Computed values

When an As_Al center in ordered In0.5Al0.5P (P-4m2, no. 115) is calculated with DFT-r2SCAN, the Bader charge on As for defect charge state q = +2 is 0.31 e, the Bader charge on As for defect charge state q = +1 is 0.37 e, the Bader charge on As for defect charge state q = 0 is 0.42 e and the Bader charge on As for defect charge state q = -1 is 0.28 e.